DFT results

| Crystal | Space group | System | Method | Remark | Result | experiment |
|---|---|---|---|---|---|---|
| OH-terminated amorphous SiO2 (4.1 OH nm⁻²) | - | reaction O-H* + Ru(PhEt)(Et-chd) → O-Ru(PhEt)(Et-chd·H)* (Ru(PhEt)(Et-chd) = (1-ethyl-1,4-cyclohexadiene)(ethylbenzene)ruthenium) at a full inhibitor layer of (dimethylamino)trimethylsilane (bound by SiMe3(NMe2) + H* → SiC3H9* + C2H7N; 2.8 per nm²), less one molecule per cell,, 1.45 nm² surface unit cell, gas-phase pressure of 10 Pa | transition-state theory on HSE06-D3(BJ)//r²SCAN+rVV10 | not checked against measurements; an unconfirmed saddle; one patch of a glass that a learned potential made; the product can fall back, so it assumes a further step that takes 1 s; the slab has a lower form; with estimated vibrations | log10 of net reaction events per site per second at 150 °C, disregarding competing reactions -17.7; log10 of net reaction events per site per second at 250 °C, disregarding competing reactions -17.4; log10 of net reaction events per site per second at 350 °C, disregarding competing reactions -17.3 | - |
| amorphous-phase InGaZnO4 | - | one H2 molecule, at the diffusion bottleneck of one supercell, ring containing 2 Ga, 1 In, 2 Zn and 5 O, centred 1.55 Å from the nearest atom of the undistorted network, closest approach H···O 1.86 Å | PBE0-D3(BJ) on r²SCAN+rVV10 geometries | not checked against measurements; a learned potential made the glass; bonds of the glass change; for the intact gas, which may also react with the glass | gas permeation barrier, taken as the maximum insertion energy along the easiest path through the glass with respect to the free gas 1.76 eV | - |
| interstitial H at the Σ5 (310)[001] symmetric tilt grain boundary in θ-CuAl2 | - | one impurity atom per 0.91 nm² | DFT-PBEsol | not checked against measurements | Rice-Wang strengthening energy per solute atom (positive = strengthening, negative = embrittling), solute left at its as-cleaved site -0.48 eV | - |
| gas-phase dissociative electron attachment e⁻ + Si(OtBu)2 → Si(OtBu)⁻ + OtBu | - | - | PBE0-D3(BJ)//ωB97X-D3(BJ) | not checked against measurements | minimum energy thermochemically required for the reaction at 0 K 4.06 eV | - |
| polar orthorhombic (Pca21) ZrO2 with Ti on 12.5% of the cation sites | - | stress-free, one quasi-random Zr28Ti4O64 cell | DFT (r2SCAN) | not checked against measurements; uncertain, as one strain is very soft | polycrystalline bulk modulus in the Hill approximation 140 GPa; shear modulus (Voigt–Reuss–Hill average) 89 GPa | - |
| 3C-SiC | F-43m | Zr on Si's site, neutral, 1e20 defects/cm³ | PBEsol (partly with r²SCAN force constants) + T-matrix and Boltzmann transport | the same calculation in r2SCAN missed its lab check; may not be converged in the phonon mesh; from a small supercell, whose images affect the defect strongly | lattice thermal conductivity at 300 K with defect scattering from the mass difference only 219 W m-1 K-1; lattice thermal conductivity κ_L at 300 K including only the force-constant perturbation of the defect 260 W m-1 K-1 | - |
| SiFCH3* → CH3* + SiF* reaction on silicon-terminated MnP-type RhSi(011) (axes b < a < c) | - | - | optB88-vdW//rev-vdW-DF2 | the same calculation in rev-vdW-DF2 missed its lab check | activation barrier relative to the adsorbed reactant 0.95 eV | - |
| HfZrO4 | P21 | Sb on Zr's site, an ordered alloy | r²SCAN with HSE06 band edges | such peaks were too low in GaN; this method missed its lab check on levels | emission maximum assuming radiative hole capture by a center of charge -1 1.93 eV | - |
| a-In-Zn-O (cation ratio In:Zn = 5:1) | - | In atom (neighbours O at 2.06, 2.09, 2.13, 2.16 and 2.35 Å; nearest metal In at 3.24 Å; 2.16 Å from the defect) at an O vacancy (charge +1; the missing O was bonded to 3 In; nearest metals In at 1.8 Å, In at 2.0 Å, In at 2.2 Å, In at 3.6 Å and In at 3.6 Å) | DFT (r2SCAN) | not checked against measurements; a learned potential made the glass; this method's Ga and In couplings were 30 to 70% too small in two measured radicals; the isotropic part lacks core polarization; this form is never the stable one in HSE06 | isotropic hyperfine constant A_iso of ¹¹⁵In -28.2 MHz; A_min(¹¹⁵In) (hyperfine principal value of smallest magnitude) 0.9 MHz; principal value of A(¹¹⁵In) with the second-largest magnitude -40.3 MHz; ¹¹⁵In A-tensor principal value (largest by absolute value) -45.0 MHz | - |
| atomic nitrogen adsorbed on Al3Sc(111) exposing both Al and Sc atoms | - | - | RPBE//rev-vdW-DF2 | the same calculation in rev-vdW-DF2 missed its lab check | E_form using NH3 gas and H2 gas as references 0.10 eV | - |
| the aqueous cleavage of the Si-Si bond of Si(SiH3)2(OH)-SiH3 (a cluster model of silicon) by HF2⁻ with NH4⁺ | - | 3 further explicit waters, etchant at 1 mol/L, its parts already together, associative path | ωB97M-V/SMD//B3LYP-D4 | this method missed its lab check | gas-phase electronic component of the free-energy barrier at 25 °C 57.7 kJ mol⁻¹; continuum solvation contribution to ΔG‡ at 25 °C -20.6 kJ mol⁻¹; vibrational zero-point term in the activation Gibbs energy at T = 25 °C 0.8 kJ mol⁻¹; thermal correction to ΔH‡ at 25 °C (ZPE not included) 2.0 kJ mol⁻¹; entropic component of the activation free energy (−TΔS, 25 °C) 47.5 kJ mol⁻¹ | - |
| CCHCHCHCCC(ads) → CCHCHCHC(ads) + C2(ads) on mixed-terminated (Al/Ni) NiAl(110) | - | - | harmonic transition-state theory on RPBE//rev-vdW-DF2 | - | log10 of the forward rate constant in s⁻¹ at 200 °C 1.4; log10 of the forward rate constant in s⁻¹ at 300 °C 3.5; log10 of the forward rate constant in s⁻¹ at 400 °C 4.9; lg(k_rev/s⁻¹) at 300 °C, site-normalised, unit coverages 2.4 | - |
| gas-phase dissociative electron attachment e⁻ + YH(OEt)2 → YH(OEt)⁻ + OEt | - | - | r²SCAN-D4//ωB97X-D3(BJ) | not checked against measurements; a structure keeps a stray imaginary mode | minimum energy thermochemically required for the reaction at 0 K 3.91 eV | - |
| amorphous HfO2/amorphous InGa3Zn2O8 heterostructure | - | model's 6 O atoms bonded to three Ga in the amorphous InGa3Zn2O8 in a stack | PBEsol on HSE06 geometries | atoms' shifts narrowly missed their lab check; one small model of the interface | average O 1s binding-energy shift in the initial-state approximation, referenced to the mean of the oxygen atoms inside the amorphous InGa3Zn2O8 0.00 eV; lowest initial-state contribution to the oxygen 1s chemical shift from the mean peak position inside the amorphous InGa3Zn2O8 -0.34 eV; maximum O 1s binding-energy shift in the initial-state approximation, referenced to the mean in the amorphous InGa3Zn2O8 interior 0.30 eV | - |
| Co | P63/mmc | (0001) surface, unreconstructed | RPBE on rescaled PBEsol geometries | not checked against measurements | surface energy 1.87 J/m2 | Co (phase not stated): mean surface energy 1.95 J/m² (at melting point) |
| clean InP(001)-2×4 with mixed dimers | - | reaction Zn(C2H5)2(g) → ZnC2H5* + C2H5* (dissociative adsorption; ZnC2H5 goes to the P atom and C2H5 to the In atom) at the two atoms of one dimer (bare In and bare P), 2.77 nm² cell | r²SCAN+rVV10 | not checked against measurements | adsorption energy before reaction, E(adsorbed) − E(separated) -0.73 eV; E_rxn (product vs. separated reactants) -1.38 eV | - |